{"compound": "TiV2WN2", "space_group": "Imm2", "method": "r2SCAN+SOC", "atomic volume [Å^3/atom]": 11.4}
{"compound": "lithium cadmium borate", "space_group": "P-1", "system": "(110) surface plane, 8.8 Å film", "method": "SevenNet-0 (machine-learned potential)", "E_surf [J m⁻²]": 0.77}
{"compound": "Zn2InAl2", "system": "(100) film, about 10 Å thick (on the ordered crystal's own axes), with Tl for the outermost In", "method": "DFT-PBEsol", "density of states within about 0.2 eV of the Fermi energy [states/eV per atom]": 0.422}
{"compound": "Ti3Ni3Ge2Si", "space_group": "P-62m", "system": "(10-10) surface plane, 5.3 Å film", "method": "DFT-r2SCAN", "E_surf [J m⁻²]": 2.42}
{"compound": "Li2SrSnSe4", "space_group": "I-42m", "system": "magnesium-on-lithium substitution, 1 in 8", "method": "r2SCAN+SOC", "remark": "doubtful: it includes the strain energy of another functional's geometry", "substitution energy [eV]": 1.19}
{"compound": "BaIr2As2", "space_group": "I4/mmm", "system": "(100) surface, 8.1 Å film", "method": "r2SCAN+D3(BJ)-ATM+SOC", "density of states within about 0.2 eV of the Fermi energy [states/eV per atom]": 0.328}
{"compound": "Pd5Ag2", "space_group": "C2/c", "system": "(001) surface plane, 10.7 Å film", "method": "r2SCAN-L", "remark": "doubtful: it includes the strain energy of another functional's geometry", "E_surf [J m⁻²]": 1.48}
{"compound": "ordered Sr0.5Ca0.5Ni2Sn", "space_group": "P-6m2", "system": "indium-on-tin substitution, 1 in 8", "method": "DFT-HSE06", "density of states within about 0.4 eV of the Fermi energy [states/eV per atom]": 0.475}
{"compound": "Sr3PtSn3", "space_group": "P-1", "system": "neutral Sr vacancy (15-fold site), 28-atom cell, from the pure elements", "method": "DFT-PBEsol", "E_form [eV]": 2.89}
{"compound": "Pt2Se3Te", "space_group": "C2/m", "method": "DFT-HSE06", "calculated energy gap [eV]": 0.00}
{"compound": "Sc3Ru2Al", "space_group": "P4/mmm", "method": "DFT-PBEsol", "atomic volume [Å^3/atom]": 17.0}
{"compound": "IrB", "system": "(11-20) film, about 14 Å thick", "method": "DFT-PBEsol", "E_vac − EF [eV]": 5.44}
{"compound": "Pd2NiTe2", "space_group": "Ibam", "system": "(010) surface plane, 22.5 Å film", "method": "DFT-PBEsol", "E_vac − EF [eV]": 4.50}
{"compound": "Mn2AgAl3", "space_group": "P4/mmm", "system": "neutral Ag-on-Al antisite (next to 4 Ag, 4 Al and 4 Mn), 24-atom cell", "method": "DFT-r2SCAN", "density of states within about 0.4 eV of the Fermi energy [states/eV per atom]": 0.441, "spin polarization P close to the Fermi level [%]": -18.39, "M_tot per cell [Bohr magnetons]": 21.66, "largest local magnetic moment (spin contribution) [Bohr magnetons]": 2.940}
{"compound": "palmierite-type Ba3Nb2O8", "space_group": "R-3m", "system": "tin-on-niobium substitution, 1 in 4", "method": "MGGAC", "M_tot per cell [Bohr magnetons]": 1.032, "largest local magnetic moment (spin contribution) [Bohr magnetons]": 0.260}
{"compound": "Cs2BiF6", "space_group": "P-3m1", "method": "PET-MAD-S 1.6 (machine-learned potential)", "E_f [eV/atom]": -2.67}
{"compound": "WFe4Zn", "space_group": "F-43m", "system": "neutral zinc monovacancy, 24-atom cell", "method": "HISS", "density of states within about 0.4 eV of the Fermi energy [states/eV per atom]": 0.393, "spin polarization P close to the Fermi level [%]": -20.87, "M_tot per cell [Bohr magnetons]": 33.09, "largest local magnetic moment (spin contribution) [Bohr magnetons]": 2.859}
{"compound": "ZrCu2Sn", "space_group": "P63/mmc", "system": "neutral H interstitial, 32-atom cell, from the pure elements", "method": "DFT-PBEsol", "E_form [eV]": 0.57}
{"compound": "YIrGa", "space_group": "Pnma", "system": "(001) surface plane, 11.5 Å film", "method": "r2SCAN+SOC", "E_vac − EF [eV]": 2.97}
{"compound": "ordered Mg0.5Zn0.5Pb3S3Se", "space_group": "Imm2", "method": "DFT-PBEsol", "remark": "doubtful: the cell and its end members may not have kept one structure", "formation energy referenced to the Amm2 phases of MgPb3S3Se and ZnPb3S3Se [meV per atom]": 0.666}
{"compound": "LiCuNb2Se6", "space_group": "R3", "method": "DFT-HSE06", "calculated energy gap [eV]": 0.69}
{"compound": "Sc4Au3In", "space_group": "R-3m", "system": "(11-20) surface plane, 12.0 Å film", "method": "r2SCAN+SOC", "remark": "doubtful: it includes the strain energy of another functional's geometry", "E_surf [J m⁻²]": 1.15}
{"compound": "V5Si3", "space_group": "P63/mcm", "system": "Nb substituting for V (15-fold site), 1 in 20", "method": "DFT-r2SCAN", "remark": "doubtful", "density of states within about 0.4 eV of the Fermi energy [states/eV per atom]": 0.691}
{"compound": "DyPtSb", "space_group": "F-43m", "method": "DFT-PBEsol", "a-axis lattice constant [Å]": 6.536, "density ρ [g cm⁻³]": 11.40, "mean nearest-neighbor separation [Å]": 2.830, "minimum atomic pair distance r_min [Å]": 2.830}
{"compound": "ordered BeGe0.5Si0.5As0.5P1.5", "space_group": "P1", "method": "DFT-r2SCAN", "E_f [eV/atom]": -0.36}
{"compound": "Bi2Se2ICl", "space_group": "Pmn21", "method": "MACE-MPA-0 (machine-learned potential)", "atomic volume [Å^3/atom]": 36.2}
{"compound": "ordered TiAgCuAl0.75Ga0.25", "space_group": "P-43m", "method": "PET-OMAD-S (machine-learned potential)", "Hill-averaged shear modulus GH [GPa]": 30.79, "Young's modulus E in the Hill approximation [GPa]": 85.41, "maximum phonon frequency at Γ (simulation cell) [cm^-1]": 290.2, "formation energy referenced to the F-43m phases of TiAgCuAl and TiAgCuGa [meV per atom]": -0.009, "ν_VRH": 0.387}
{"compound": "SrAg2In5", "space_group": "Immm", "system": "(100) surface plane, 11.0 Å film", "method": "DFT-r2SCAN", "mean nearest-neighbor separation [Å]": 2.868, "vertical distance between the film's topmost and bottommost nuclei [Å]": 9.531, "minimum atomic pair distance r_min [Å]": 2.753}
{"compound": "WAlO4", "space_group": "Cmmm", "system": "lutetium-on-tungsten substitution, 1 in 4", "method": "DFT (LDA)", "remark": "doubtful: the average over energy may be far from the value at the Fermi level itself, and can even change the other way", "density of states within about 0.4 eV of the Fermi energy [states/eV per atom]": 0.136}
{"compound": "In3Ga3AlAs7", "space_group": "P1", "system": "neutral arsenic-on-indium antisite defect (site 2 of 3), 28-atom cell", "method": "r2SCAN+D4", "calculated HOMO-LUMO gap [eV]": 0.193}
{"compound": "CsBC4N4", "space_group": "I41/a", "system": "neutral cesium monovacancy, 40-atom cell, from the pure elements", "method": "DFT-PBEsol", "E_form [eV]": 7.23}
{"compound": "Li3YAs2", "system": "(10-10) film, about 11 Å thick (on the ordered crystal's own axes)", "method": "DFT-HSE06", "valence band maximum below the vacuum level [eV]": 4.16}